Calculated properties

r2SCAN run on amorphous Zn57In29Mg8Ga6 oxide (remark: a learned potential made the glass) finished: static k value = 12.907
r2SCAN run on glassy Si22.1Al7.5Li4.5Y3.4O62.6 (remark: a learned potential made the glass) finished: static k value = 6.093
r2SCAN run on glassy Hf17.7Nb13.4O68.9 (remark: a learned potential made the glass) finished: static k value = 21.449
r2SCAN run on glassy Sn14.9Zn11.5In6.1Ge5.7O61.8 (remark: a learned potential made the glass) finished: static k value = 13.148
r2SCAN run on glassy Ga26.9Zn7.3In3.3Sn3.3O59.2 (remark: a learned potential made the glass) finished: static k value = 12.883
r2SCAN run on glassy Si36.5La5O14.6N43.9 (remark: a learned potential made the glass) finished: static k value = 10.427
r2SCAN run on amorphous Hf61Al26Zr13 oxynitride with 42% N (remark: a learned potential made the glass) finished: static k value = 21.549
r2SCAN run on glassy Si25.8Y11.6O50.1N12.5 (remark: a learned potential made the glass) finished: static k value = 9.107
r2SCAN run on glassy B19.4Ti9.5Al9.1O61.9 (remark: a learned potential made the glass) finished: static k value = 7.771
r2SCAN run on glassy Al30.5Si8.6O56.6N4.3 (remark: a learned potential made the glass) finished: static k value = 7.858
r2SCAN run on glassy Ga19.4Sn12.4Si4.8O63.4 (remark: a learned potential made the glass) finished: static k value = 11.747
r2SCAN run on glassy Al22.5Si9.9Mg7.1O60.6 (remark: a learned potential made the glass) finished: static k value = 7.936
r2SCAN run on glassy Al25.8Hf10.2La1.9O62 (remark: a learned potential made the glass) finished: static k value = 12.960
r2SCAN run on glassy Hf20.4La17.4O52.9N9.3 (remark: a learned potential made the glass) finished: static k value = 22.481
r2SCAN run on glassy Al27.4Zr6.8Mg5.6O60.2 (remark: a learned potential made the glass) finished: static k value = 11.855
r2SCAN run on glassy germanium-tellurium-selenium (34 at.% Ge, 42 at.% Te and 24 at.% Se) (remark: a learned potential made the glass) finished: static k value = 21.638
r2SCAN run on glassy germanium-arsenic-selenium (13 at.% Ge, 38 at.% As and 49 at.% Se) (remark: a learned potential made the glass) finished: static k value = 11.152
r2SCAN run on glassy Zn16.3Sn12.6Al7.7Ga4.1O59.3 (remark: a learned potential made the glass) finished: static k value = 12.280
r2SCAN run on glassy Si25.2Mg7.7Al3.6O63.5 (remark: a learned potential made the glass) finished: static k value = 5.379
r2SCAN run on glassy SiN:H (37 at.% Si, 26 at.% N and 37 at.% H, 2.243 g/cm3) (remark: a learned potential made the glass) finished: static k value = 7.007
r2SCAN run on amorphous Ge42Se58 (remark: a learned potential made the glass) finished: static k value = 14.056
r2SCAN run on glassy SiN0.351 (2.586 g/cm3) (remark: a learned potential made the glass) finished: static k value = 15.472
r2SCAN run on glassy Si:H (54 at.% Si and 46 at.% H, 1.704 g/cm3) (remark: a learned potential made the glass) finished: static k value = 8.792
r2SCAN run on amorphous Si59Mg28Zr8Y5 oxynitride with 15% N (remark: a learned potential made the glass) finished: static k value = 8.203